{"formula": "rock-salt NpS", "case": "+2.4% biaxial strain in the (001) plane", "xc": "SevenNet-0 (machine-learned potential)", "remark": "without LO-TO splitting", "top optical phonon [cm-1]": 219}
{"formula": "orthorhombic NiGe", "sg": "Pnma", "case": "+1% biaxial strain in the (001) plane", "xc": "DFT-r2SCAN", "remark": "doubtful", "energy relative to the unstrained cell [meV/atom]": 1.905}
{"formula": "monoclinic MgAgPS2O2", "sg": "C2", "xc": "MACE-MPA-0 (machine-learned potential)", "volume [Å³/atom]": 19.3}
{"formula": "tetragonal LaGeO2Br", "sg": "I4mm", "xc": "revTPSS", "hole mass (harmonic mean over directions) [m_e]": 1.117}
{"formula": "orthorhombic TaKO3", "sg": "Pnma", "case": "at 3 GPa", "xc": "DFT-PBEsol", "mean electron mass [m_e]": 0.96, "experiment": "TaKO3 (Pm-3m): electron mass = 0.5 m_e (density-of-states, degenerate n-type, Schottky barrier tunnelling)"}
{"formula": "tetragonal AgSrTeI", "sg": "P4/nmm", "xc": "DFT-HSE06", "theoretical band gap [eV]": 1.03}
{"formula": "trigonal Ca2TeF2", "sg": "P-3m1", "case": "-1.5% biaxial strain in the (11-20) plane, other dimensions held", "xc": "vdW-DF2", "remark": "doubtful", "hole mass (harmonic mean over directions) [m_e]": 0.695}
{"formula": "rhombohedral Pd2S3", "sg": "R-3", "xc": "PET-OMAD-S (machine-learned potential)", "lowest optical phonon at the zone centre (negative if imaginary) [cm⁻¹]": 105.3}
{"formula": "orthorhombic SnNbMo2S8", "sg": "Amm2", "case": "-2.4% uniaxial strain along [001]", "xc": "OFR2", "density of states within about 0.4 eV of the Fermi level [states/eV per atom]": 0.401}
{"formula": "rhombohedral Co2VSi3", "sg": "R3m", "case": "+1.5% uniaxial strain along [0001]", "xc": "DFT-r2SCAN", "volume [Å³/atom]": 12.9}
{"formula": "ScCuS2", "sg": "R-3m", "xc": "DFT (LDA)", "energy of formation [eV/atom]": -1.27}
{"formula": "tetragonal AgPd2Sr2", "sg": "P4/mbm", "xc": "PET-OMAD-S (machine-learned potential)", "elastic Debye temperature [K]": 191.6}